First-principles data

Task: estimate the DFT (r2SCAN) result for oxygen vacancy (V_O) close to the interface between amorphous HfO2 and amorphous InGa3Zn2O8 (1.4 Å deep in a-InGa3Zn2O8, measured from interface 1) (remark: one site in one model; a metastable level in HSE06; the glass itself may hold the carrier; includes a wider rearrangement of the stack; the same calculation in HSE06 missed its lab check).
Answer: +1/0 CTL referenced to the VBM of amorphous InGa3Zn2O8 1.42 eV